Within PBEsol, an Al dopant on a Si site in Pd2Ni2SiGe3 [Pm] (sublattice concentration 1/4) is found to have a density of states within about 0.4 eV of the Fermi energy of 0.317 states/eV per atom.
cubic germanium(II) telluride [Fm-3m] was studied in PBEsol, where its density of states within about 0.4 eV of the Fermi energy equals 0.129 states/eV per atom.
Within PBE, Zr substituting for Hf in Hf2S [P63/mmc] (under -0.8% of biaxial strain in the (0001) plane, 25% Zr) is found to have a density of states within about 0.4 eV of the Fermi energy of 0.465 states/eV per atom.
Within rSCAN, a neutral vacancy on the Na sublattice in Na2Ti2Sb2O [I4/mmm] (calculated in a cell of 35 atoms) is found to have a density of states within about 0.4 eV of the Fermi energy of 0.459 states/eV per atom.
A Hf dopant on an Y site in hexagonal Laves phase YOs2 (8.33% Hf substitution) was studied in r2SCAN, where its density of states within about 0.4 eV of the Fermi energy equals 0.865 states/eV per atom.
Y substituting for Hf in HfIr3 [Pm-3m] (1 in 8) was studied in WC, where its density of states within about 0.4 eV of the Fermi energy equals 0.741 states/eV per atom.
A Br dopant on a S site (next to 1 Ta and 2 W) in a sheet of TaWMoS6 (sublattice concentration 1/30) was studied in r2SCAN, where its density of states within about 0.4 eV of the Fermi energy equals 0.244 states/eV per atom.
Within MS2, a neutral Au vacancy in AuBeSb [Cmc21] (24-atom cell) is found to have a density of states within about 0.4 eV of the Fermi energy of 0.148 states/eV per atom.
Within PBE, a neutral vacancy on the Al sublattice in HfNbAlC [P-3m1] (calculated in a cell of 32 atoms) is found to have a density of states within about 0.4 eV of the Fermi energy of 0.439 states/eV per atom.
Within PBEsol, a Zn dopant on an Al site (next to 4 Al and 10 Li) in Li5Al4 [P-3m1] (sublattice concentration 1/16) is found to have a density of states within about 0.4 eV of the Fermi energy of 0.180 states/eV per atom.
Within PBEsol, HgCr2S4 (mercury thiochromite) [I4_1/amd] (remark: doubtful) is found to have a density of states within about 0.4 eV of the Fermi energy of 0.092 states/eV per atom and a spin polarisation of the electronic states near the Fermi level of 39.39 %.
GeSi3C3Sn [P3m1] was studied in LDA, where its density of states within about 0.4 eV of the Fermi energy equals 0.130 states/eV per atom.
Within PBEsol, Pt4Bi7Sb [R3] is found to have a density of states within about 0.4 eV of the Fermi energy of 0.340 states/eV per atom.
Within PBEsol, a neutral vacancy on the Si sublattice in Ti2SiGe [Pmmm] (calculated in a cell of 32 atoms) is found to have a density of states within about 0.4 eV of the Fermi energy of 0.709 states/eV per atom.
Within PBE, a neutral Ru vacancy in RuRh [R-3m] (32-atom cell) is found to have a density of states within about 0.4 eV of the Fermi energy of 1.195 states/eV per atom.
YNb6Sn6 [P6/mmm] was studied in r2SCAN, where its density of states within about 0.4 eV of the Fermi energy equals 0.375 states/eV per atom.